{"formula": "Rb2KFeF5", "sg": "P-421m", "xc": "r2SCAN+U", "ΔE_f [eV per atom]": -2.84}